Calculated properties

cubic scandium(III) oxide (Ia-3, No. 206), scandium vacancy defect neighboring a silicon atom occupying a scandium lattice site
functional: r2SCAN meta-GGA
remark: the host may rearrange around Si_Sc–v_Sc(+2); the host may rearrange around Si_Sc–v_Sc(+1)
(+2/+1) defect level above the top of the valence band: 0.06 eV

Y6MoO12 (R-3), N on O's site, site 18f at 0.04 0.18 0.89
functional: r2SCAN with HSE06 band edges
(+3/+2) defect level above the top of the valence band: 1.36 eV
(+3/+2) defect level below the bottom of the conduction band: 2.28 eV

ordered Hg₀.₂₅Cd₀.₇₅Se (P-43m, No. 215), interstitial selenium
functional: r2SCAN+rVV10 with HSE06 band edges
(+2/+1) defect level above the top of the valence band: 0.24 eV
(+2/+1) defect level below the bottom of the conduction band: 0.82 eV
(+1/0) defect level above the top of the valence band: 0.31 eV
(+1/0) defect level below the bottom of the conduction band: 0.76 eV

ordered CaMgGe₀.₅Si₀.₅ (P4mm, No. 99), nitrogen atom occupying a silicon lattice site
functional: r2SCAN with HSE06 band edges
(+1/0) defect level above the top of the valence band: 0.36 eV
(+1/0) defect level below the bottom of the conduction band: 0.13 eV

2H-tungsten diselenide (P6₃/mmc, No. 194), magnesium atom occupying a tungsten lattice site
functional: DD-RSH-CAM
remark: further charges may be stable
(0/-1) defect level above the top of the valence band: 0.35 eV
(0/-1) defect level below the bottom of the conduction band: 1.17 eV
(-1/-2) defect level above the top of the valence band: 1.18 eV
(-1/-2) defect level below the bottom of the conduction band: 0.34 eV

ZnY₂S₄ (Pnma, No. 62), magnesium atom occupying an yttrium lattice site, 4a site at (0, 0, 0)
functional: r2SCAN with HSE06 band edges
(+3/0) defect level above the top of the valence band: 0.33 eV
(+3/0) defect level below the bottom of the conduction band: 3.06 eV
(0/-1) defect level above the top of the valence band: 0.47 eV
(0/-1) defect level below the bottom of the conduction band: 2.91 eV

GaCdON (Pca2₁, No. 29), holmium atom occupying a cadmium lattice site
functional: HSE06 hybrid DFT
remark: 4f levels left out
(+1/0) defect level above the top of the valence band: 1.63 eV
(+1/0) defect level below the bottom of the conduction band: 0.02 eV

PbNaB₅O₉ (P2₁/c, No. 14), lead-on-sodium antisite defect
functional: r2SCAN with HSE06 band edges
remark: further charges may be stable
(+1/0) defect level above the top of the valence band: 4.54 eV
(+1/0) defect level below the bottom of the conduction band: 1.40 eV
(0/-1) defect level above the top of the valence band: 5.07 eV
(0/-1) defect level below the bottom of the conduction band: 0.88 eV

beta-gallia, nitrogen atom occupying an oxygen lattice site neighboring a fluorine atom occupying an oxygen lattice site
functional: r2SCAN meta-GGA
(+2/+1) defect level above the top of the valence band: 0.14 eV
(+1/0) defect level above the top of the valence band: 1.06 eV

SrB₂S₄ (P2₁/c, No. 14), sulfur vacancy defect, site multiplicity 4, Wyckoff letter e, coordinates 0.37 0.6 0.83
functional: DD-RSH-CAM
remark: further charges may be stable
(+2/0) defect level above the top of the valence band: 2.12 eV
(+2/0) defect level below the bottom of the conduction band: 2.36 eV
(0/-1) defect level above the top of the valence band: 2.85 eV
(0/-1) defect level below the bottom of the conduction band: 1.64 eV
(-1/-2) defect level above the top of the valence band: 4.02 eV
(-1/-2) defect level below the bottom of the conduction band: 0.47 eV

BiSbTe₃ (R3m, No. 160), interstitial bismuth
functional: HSE06 hybrid DFT
remark: further charges may be stable
(+3/+2) defect level above the top of the valence band: 0.64 eV
(+3/+2) defect level below the bottom of the conduction band: 0.00 eV
(+2/+1) defect level above the top of the valence band: 0.64 eV
(+2/+1) defect level below the bottom of the conduction band: 0.00 eV
(+1/0) defect level above the top of the valence band: 0.64 eV
(+1/0) defect level below the bottom of the conduction band: 0.00 eV

HgNa₄P₂ (R-3m, No. 166), carbon atom occupying a phosphorus lattice site
functional: r2SCAN+rVV10 with HSE06 band edges
(0/-1) defect level above the top of the valence band: 1.14 eV
(0/-1) defect level below the bottom of the conduction band: 0.44 eV